Q: What does r2SCAN+rVV10 with HSE06 band edges give for the fcc Co(110)/Th3P4(110) interface (remark: this method failed a lab check: a barrier's change between two metals on one substrate)?
A: The n-type Schottky barrier is -0.18 eV and the p-type Schottky barrier is 0.73 eV.

Task: estimate the r2SCAN+rVV10 result for Ia-3 La2O3(110) on P-3m1 BaMg2Bi2(10-11).
Answer: separation work 1.06 J/m2, smallest cross-interface atomic separation 1.95 angstrom and interface dipole barrier -1.91 eV

Q: What does r2SCAN+rVV10 with dielectric-dependent hybrid r2SCAN band edges give for InGaP2(112) [zincblende (110)]/Ge(110), coincidence cell 2 (remark: not checked against measurements)?
A: The valence band step from Ge to InGaP2 is -0.95 eV and the conduction band step from Ge to InGaP2 is 0.33 eV.

Task: estimate the r2SCAN+rVV10 result for the Ca4P2O(101)/orthorhombic SrZrO3(010) interface.
Answer: separation work 1.68 J/m2, smallest cross-interface atomic separation 2.34 angstrom and interface dipole barrier -0.08 eV

Task: estimate the r2SCAN meta-GGA result for a largely disordered Tl3Hf/HfSiO4 gate stack, with 7 interfacial O atoms per nm² (remark: a learned potential made the glass).
Answer: Φ_m,vac (separated metal slab) 3.862 eV

Task: estimate the r2SCAN+rVV10 with HSE06 band edges result for Pm-3m BaMoO3(110) on P3121 BeF2(10-11) (remark: this method failed a lab check: a barrier's change between two metals on one substrate).
Answer: n-type Schottky barrier 2.58 eV and p-type Schottky barrier 8.48 eV

Task: estimate the HSE06 + SOC result for the InGaSb (12.5% In)–In0.4375Ga0.5625As0.25Sb0.75 heterointerface, (001) orientation, at the in-plane lattice constant of InAs.
Answer: conduction band step from In0.125Ga0.875Sb to In0.4375Ga0.5625As0.25Sb0.75 -0.280 eV, valence band step from In0.4375Ga0.5625As0.25Sb0.75 to In0.125Ga0.875Sb 0.074 eV, calculated bandgap of In0.125Ga0.875Sb 0.468 eV and calculated bandgap of In0.4375Ga0.5625As0.25Sb0.75 0.262 eV

Q: What does r2SCAN meta-GGA give for the Ca5Si3/Si(100) metal-semiconductor junction, with Se segregated at the interface?
A: The areal energy density of the interface is -0.47 J/m2.

Task: estimate the r2SCAN meta-GGA result for the ScGa/3C-SiC(110) metal-semiconductor junction.
Answer: areal energy density of the interface 1.38 J/m2

Q: What does r2SCAN+rVV10 with HSE06 band edges give for the TiW(110) [bcc (110)]/Ca3GeO(001) interface (remark: this method failed a lab check: a barrier's change between two metals on one substrate)?
A: The n-type Schottky barrier is 0.92 eV and the p-type Schottky barrier is -0.31 eV.

Task: estimate the r2SCAN+rVV10 result for CuGaSe2(110)/Ge(110).
Answer: valence band step from Ge to CuGaSe2 -0.48 eV
In the lab, the interface of Ge with CuGaSe2 shows a valence band offset of 0.62 eV (Ge's edge is the higher, amorphous Ge on fractured CuGaSe2, photoemission).

Q: What does r2SCAN with HSE06 band edges give for the Y3Si5/Si(100) metal-semiconductor junction, with Pt segregated at the interface (remark: this method failed its lab check)?
A: The n-type Schottky barrier is 0.41 eV and the p-type Schottky barrier is 0.71 eV.

Q: What does r2SCAN+rVV10 give for the BaS(100)/YInO3(10-10) interface?
A: The separation work is 1.56 J/m2, the smallest cross-interface atomic separation is 2.59 angstrom and the interface dipole barrier is -0.64 eV.

Task: estimate the r2SCAN+rVV10 result for the Mo5Si3(100)/OsSi(100) interface (remark: this method failed a lab check: work of separation).
Answer: separation work 4.53 J/m2

Q: What does r2SCAN+rVV10 give for Pmn21 Cu2MgSiS4(010) on R-3m Bi2Se3(0001)?
A: The separation work is 0.26 J/m2, the smallest cross-interface atomic separation is 3.39 angstrom and the interface dipole barrier is -0.04 eV.

Q: What does r2SCAN+rVV10 give for the NbAs2(001)/Te(10-10) interface (remark: this method failed a lab check: work of separation)?
A: The separation work is 2.33 J/m2.

Q: What does r2SCAN+rVV10 give for the Sr(001)/LaB6(111) interface?
A: The ideal work of separation (W_sep) is 1.17 J/m2, the metal–substrate work of adhesion W_a (not exceeding 2σ_metal) is 0.84 J/m2, the contact angle θ is 0 degrees and the interface distance d_int is 2.31 angstrom.

Task: estimate the r2SCAN+rVV10 result for the Rb2HgO2(001)/BAs(110) interface.
Answer: separation work 0.26 J/m2, smallest cross-interface atomic separation 3.47 angstrom and interface dipole barrier -1.93 eV

Task: estimate the r2SCAN+rVV10 with HSE06 band edges result for Ba2ZnAs2(010)/AlInP2(100) [zincblende (110)].
Answer: valence band step from AlInP2 to Ba2ZnAs2 0.64 eV and conduction band step from AlInP2 to Ba2ZnAs2 -0.43 eV

Q: What does r2SCAN+rVV10 give for P63mc AlN(11-20) on Im-3m Nb(100) (remark: this method missed its lab check)?
A: The out-of-plane static ε_r of the film is 7.86.

Task: estimate the r2SCAN+rVV10 result for the Cu2GeTe3(010)/GaSb(110) interface.
Answer: smallest cross-interface atomic separation 2.53 angstrom and interface dipole barrier -0.03 eV

Task: estimate the r2SCAN+rVV10 result for Fm-3m Co(100) on I-4 ZnAl2Se4(100) (remark: this method failed a lab check: work of separation).
Answer: separation work 1.24 J/m2

Task: estimate the r2SCAN meta-GGA result for Bi on ZnSe(001).
Answer: areal energy density of the interface 0.63 J/m2

Q: What does r2SCAN+rVV10 give for the Hf2S(0001)/BiTaO4(010) interface?
A: The smallest cross-interface atomic separation is 1.98 angstrom and the interface dipole barrier is 2.18 eV.